First-principles data

compound, space group, case, theory, remark, substitution energy E_sub [eV]
Cd3MgSeTe3, #38, "As incorporated on the Se sublattice, sublattice concentration 1/4", r2SCAN, -, 2.11
AuK2P, #63, "Hg incorporated on the Au sublattice, sublattice concentration 1/8", PBEsol, doubtful, 1.12
Ga2In6Sr, #123, "Al incorporated on the Ga sublattice, sublattice concentration 1/8", PBEsol, -, 0.35
AsNbO4, #2, "Si incorporated on the As sublattice, sublattice concentration 1/6", rVV10, -, -1.47